Computed values

## tetragonal PdBaSi₃(100) slab (I4mm), thickness t = 8.7 Å
r²SCAN results
WF: 3.5 eV

## cubic manganese gallate (MnGa₂O₄) (Fd3̄m)
HSE results
remark: not the ground state
magnetization M: 0.7 μ_B/atom

## orthorhombic Ti₂NbSr₃O₉ (Cmmm), neutral O vacancy (V_O) (site 2 of 4), 30-atom supercell, elemental reference states
MACE-MPA-0 (machine-learned potential) results
ΔEf: 5.8 eV

## Fe₂WV, (110) film, about 8 Å thick, with nickel in place of the outermost iron
HSE12s results
electronic DOS in a window of about ±0.2 eV centered on the Fermi energy: 0.570 states/eV per atom

## monoclinic SnSc₃O (C2/m), substitutional Mn on the Sn site (Mn_Sn), 1 of 6 replaced
r²SCAN results
remark: doubtful
substitution energy E_sub: 0.9 eV

## monoclinic ordered Al₀.₅Ga₁.₅TiO₅ (Cm)
MACE-MPA-0 (machine-learned potential) results
K0: 155 GPa

## Cd3Zn2Se2Te3 (Imm2)
Stillinger-Weber (force field) results
average volume per atom: 29 Å^3/atom

## tetragonal MnSr₂S₂F₂ (P4̄m2), substitutional Cr on the Mn site (Cr_Mn), 1 of 4 replaced
HSE results
remark: doubtful
calculated largest energy gap near the Fermi level: 2.028 eV